First-principles data

crystal & space group & system & theory & remark & result \\
\hline
pristine TiN(100) & - & reaction CF3C2H4SH → C3H4F3S* + H* (by S-H scission, with the H going to the surface's N), 1.16 nm² supercell & optB88-vdW//r2SCAN+rVV10 & r2SCAN+rVV10 missed its lab check on barriers & activation energy from the adsorbed state 0.23 eV; transition-state energy relative to the separated reactants -0.73 eV \\
isolated neutral Ar–Mo diatomic system & - & lowest-energy electronic solution found & scalar-relativistic r2SCAN & - & energy separation of the two lowest-lying electronic configurations found at an internuclear distance of 0.3 Å 0.15 eV; energy separation of the two lowest-lying electronic configurations found at an internuclear distance of 0.35 Å 0.82 eV; energy separation of the two lowest-lying electronic configurations found at an internuclear distance of 0.4 Å 0.97 eV; energy separation of the two lowest-lying electronic configurations found at an internuclear distance of 0.45 Å 0.92 eV; energy separation of the two lowest-lying electronic configurations found at an internuclear distance of 0.5 Å 0.59 eV; energy separation of the two lowest-lying electronic configurations found at an internuclear distance of 0.6 Å 0.18 eV \\
Al$_{0.25}$Ga$_{0.75}$N/GaN(0001) with the Al$_{0.25}$Ga$_{0.75}$N coherently strained to the substrate & - & Al atom (bonded to 4 N at 1.89 to 1.91 Å; 3.4 Å from the defect's centre; 4.2 Å into the Al0.25Ga0.75N from the interface at the Ga face (0001) of GaN) at interstitial H (charge +1; 5.4 Å into the Al0.25Ga0.75N from the interface at the Ga face (0001) of GaN) in a stack & HSE06 ΔSCF & atoms' shifts narrowly missed their lab check; one small model of the interface; the alloy is an ordered stand-in; the frozen core made Al's shifts 12% off in test molecules & Al 2p core-level shift relative to the mean binding energy inside defect-free Al$_{0.25}$Ga$_{0.75}$N 0.41 eV \\
sub-stoichiometric tetragonal Hf$_{0.25}$Zr$_{0.75}$O$_2$ (P42/nmc) with 3.12% uncompensated vacancies on O sites & - & cell and ions relaxed to zero stress, single Zr$_{24}$Hf$_8$O$_{62}$ SQS cell & GGA-PBEsol & the same calculation in r2SCAN+rVV10 missed its lab check & E − E_Pca2_1 31.7 meV per formula unit \\
gas-phase reaction Al(acac)I2 → Al(CH3C(O)CHC(CH2)O)I + HI & - & acac: acetylacetonate & r2SCAN-D4//PBE0-D3(BJ) & not checked against measurements & reaction enthalpy at 298 K 284.2 kJ/mol \\
alpha-Al2O3 & R-3c & Si on Al's site next to a vacancy of O, charge -1, atom: Si with 2 O at 1.84 to 1.87 Å and 1 Al at 2.34 Å, part of the defect & PBEsol ΔSCF on r2SCAN geometries & such values missed their lab check; the frozen core may make Si's shifts 10 to 20% too large & Si 2p binding energy minus that of silicon substituting for aluminum in charge state +1 -4.19 eV \\
Ru(0001), with a quarter layer of O in hcp hollows (2×2) & - & surface Ru atom (bonded to H and 9 Ru, and to Al of the adsorbate; 1.2 Å below the adsorbate-free surface's top heavy atom; one of 2 alike) beside reacted AlH3(NMe3) (split into C3H11AlN (on O and Ru) and H (on Ru)), coverage 0.99 per nm² & r2SCAN on r2SCAN+rVV10 geometries & other products may be lower & ground-state q$_{Bader}$(Ru) -0.16 e; Ru Bader charge (core-hole state, incl. hole charge) -0.43 e; difference between the highest and lowest initial-state Ru 3d5/2 shifts of like atoms 0.14 eV \\
gaseous H2 & - & p = 10 Pa, p(N$_2$) = 100 Pa & unimolecular rate theory on ωB97M-V//PBE0-D3(BJ) & this method missed its lab check on main-group rates & log k upper limit (base 10, k in s⁻¹) for total one-step unimolecular decomposition at 100 °C -52.4; log k upper limit (base 10, k in s⁻¹) for total one-step unimolecular decomposition at 200 °C -39.8; log k upper limit (base 10, k in s⁻¹) for total one-step unimolecular decomposition at 300 °C -31.6; log k upper limit (base 10, k in s⁻¹) for total one-step unimolecular decomposition at 400 °C -25.8 \\
CH$_3$CC on Co/Si-terminated CoSi(100) & - & - & r2SCAN+rVV10//rev-vdW-DF2 & the same calculation in rev-vdW-DF2 missed its lab check; the slab's lower magnetic state isn't used & ΔE$_{form}$ (ref. CH$_4$(g) and H$_2$(g)) 3.84 eV \\
the reaction CH3CH(CH3)NC(CH2)NC(CH3)CH3* → CH3CH(CH2)NC(CH2)NC(CH3)CH3* + H* on Ni/Si-terminated NiSi(111) & - & - & harmonic transition-state theory on optB88-vdW//rev-vdW-DF2 & the same calculation in rev-vdW-DF2 missed its lab check on barriers; the surface itself rearranges & log10 of the reverse rate constant in s⁻¹ at 300 °C, per site at unit coverages -9.7 \\
proton dissociation step [TiO(H$_2$O)$_5$]^2+ <=> [Ti(OH)$_3$(H$_2$O)$_3$]^+ + H^+ in water & - & - & ωB97M-V/SMD//B3LYP-D4 with no outer waters and a literature proton hydration energy & this method missed its lab check; the method's mean absolute error on like measurements is 4.1 log units & pKa (25 °C) -5.0; standard molar Gibbs energy of reaction at 25 °C -28.8 kJ/mol \\
Mo1 P1 & No. 187 & freestanding (10$\bar{1}$0) thin film (t = 1.12 nm), 8-atomic-layer slab, asymmetrically terminated, topmost layer P & r²SCAN & not checked against measurements & E − E$_{bulk}$ per atom at 0 K 0.366 eV atom⁻¹; surface excess energy based on nominal area at 0 K 2.28 J/m2 \\
threefold-coordinated Si atom with one dangling bond and three Si neighbours, near the interface between SiO$_2$ and Si(001) (model no. 3) & - & 0.8 Å into the Si from interface 2, total charge -1, reaction: Si-H + H in a bond of the channel → bare Si + H2 & HSE & one path at one site in one model; the bonds that change differ from those named; the reactants have a lower arrangement; this method missed its lab check & E$_a$ (forward) 0.88 eV \\
NH$_3$(ads) → NH$_2$(ads) + H(ads) on Si-terminated TaSi$_2$(10$\bar{1}$2) & - & - & harmonic transition-state theory on RPBE//rev-vdW-DF2 & - & log10 of the forward rate coefficient in s⁻¹ at 200 °C 3.1; log10 of the forward rate coefficient in s⁻¹ at 300 °C 4.8; log10 of the forward rate coefficient in s⁻¹ at 400 °C 6.0; log10 of the reverse rate constant in s⁻¹ at 300 °C, per site at unit coverages -0.1; log10 of the reactive uptake coefficient per gas-surface collision at T = 300 °C -8.1 \\
the gas-phase dissociative electron attachment e⁻ + HfCl(OEt) → HfCl⁻ + OEt & - & - & CCSD(T)//ωB97X-D3(BJ) & not checked against measurements; the spin-orbit correction may lower a closed shell slightly too much; a structure keeps a stray imaginary mode & thermochemical onset at 0 K 5.09 eV \\
monoclinic HfO2 & P21/c & Li on Hf's site & DD-RSH-CAM & - & distance between Li and its nearest neighbor O in the -3 charge state 1.93 Å; off-center displacement of Li (charge state -3) 0.25 Å \\
TS2 for Si–O cleavage in Si(OSiH$_3$)$_2$(OH)-OSiH$_3$ (SiO$_2$ cluster model) by H$_3$PO$_4$ + H$_3$O⁺ in water & - & 3 further explicit waters, etchant at 1 mol/L, its parts already together, associative path; at this point: H transfer & B3LYP-D4/C-PCM & - & Si–O distance to the leaving group 1.641 Å; imaginary-mode frequency ν$_i$ (magnitude) 552 cm⁻¹ \\
otherwise H-terminated Si(001)-(2×1) & - & reaction Si4H10(g) → Si2H5* + Si2H5* (dissociative adsorption) at the two atoms of one dimer (bare Si and bare Si), 2.36 nm² surface cell & RPBE//r2SCAN+rVV10 & r2SCAN+rVV10 missed its lab check on barriers; a lower path may exist & activation barrier relative to the adsorbed state 0.61 eV; transition-state energy relative to the separated reactants 0.95 eV; activation energy of the reverse reaction 2.52 eV; energetic span of the reaction path (largest rise from any state to a later one) 0.95 eV \\
amorphous oxide with a metal composition of In:Ga:Zn = 4:2:3 & - & In atom (neighbours O at 2.10, 2.11, 2.13, 2.24 and 2.25 Å; nearest metal Zn at 3.06 Å; 2.46 Å from the defect) at an O vacancy (charge +1; the missing O was bonded to 1 In, 1 Ga and 1 Zn; nearest metals Ga at 1.9 Å, Zn at 2.4 Å, In at 2.5 Å, Zn at 2.9 Å and In at 3.5 Å) & HSE06 on r2SCAN geometries & a learned potential made the glass; it may ionize in a larger cell; this form is never the stable one in HSE06 & s-projected atomic spin population (PAW sphere) 0.005 electrons; p-projected spin density integrated over the atomic PAW sphere 0.003 electrons; on-site d spin population (PAW sphere) 0.002 electrons \\
pristine Mo(110) & - & ordered monolayer of the phosphonic acid C11H25O3P (R-PO(OH)2 → RPO3H* + ½ H2, R = undecyl), Γ = 4.09 molecules nm⁻², 2/cell & rev-vdW-DF2 & this kind of calculation missed its lab check & film thickness from the topmost atom of the uncoated substrate to the topmost atom of the monolayer, ignoring hydrogen 13.6 Å \\
gas-phase ion-pair formation e⁻ + SiF2(SMe) → SiF2⁺ + SMe⁻ + e⁻ & - & - & PBE0-D3(BJ)//ωB97X-D3(BJ) & not checked against measurements & thermochemical onset at 0 K 10.72 eV \\
Rh & No. 225 & substitutional Al-Al pair on Rh sites, 108-site cell, d$_{pair}$ = 4.66 Å, site-to-site distance 4.66 Å, 2 host neighbors in common & r²SCAN & - & relaxation volume difference ΔΩ$_{rel}$ (pair minus sum of isolated defects) 0.0 Å3; maximum displacement d$_{max}$ of the host atoms 0.02 Å; QTAIM atomic charge q(Al) 2.06 e; shortest Al-Rh interatomic distance 2.67 Å; off-center displacement of Al 0.00 Å \\
InGaZnO$_4$ with an amorphous structure & - & O atom (bonded to 1 Ga and 3 Zn; 2.44 Å from the defect) at an O vacancy holding one H (charge -1; as H on metal; the missing O was bonded to 3 In and 1 Zn; nearest metals Zn at 1.5 Å, Zn at 1.7 Å, Zn at 1.8 Å, Zn at 2.4 Å and Zn at 3.2 Å) & HSE06 on r2SCAN geometries & such values missed their lab check; a learned potential made the glass; metals trap two of the electrons, and in HSE06 such forms are almost never as stable as charge +1; includes a lasting rearrangement of the glass & ¹⁷O quadrupole coupling constant (C_Q) 3.40 MHz \\
an isolated pair of neutral Xe and Cs atoms & - & lowest electronic state found, head-on collision, by centre-of-mass energy & scalar-relativistic CCSD(T) & not checked against measurements & r$_{min}$ at 1 eV 2.986 Å; r$_{min}$ at 3 eV 2.621 Å; r$_{min}$ at 10 eV 2.203 Å; r$_{min}$ at 30 eV 1.816 Å; r$_{min}$ at 100 eV 1.394 Å; r$_{min}$ at 300 eV 1.055 Å \\